SrAu<sub>8</sub>Ag<sub>3</sub> (space group Cm), Li<sub>Ag</sub> (next to 4 Ag and 12 Au), 11.1% Li doping; AM05; electronic DOS in a window of about ±0.4 eV centered on the Fermi energy: 0.246 states/eV per atom
Sr4IrO6 (space group R-3c), Te substituting for Ir, 1 in 4; r2SCAN; calculated largest gap near E<sub>F</sub>: 1.667 eV; calculated gap between the highest occupied and lowest unoccupied levels: 0.000 eV